First-principles data

[HSE06@PBE] SiSn [P-6m2], (0001) surface, 7.0 Å film, hydrogen-capped: IP = 4.8 eV
[LAK] B1 SrSe (110) surface, d_slab = 6.6 Å: IP = 4.0 eV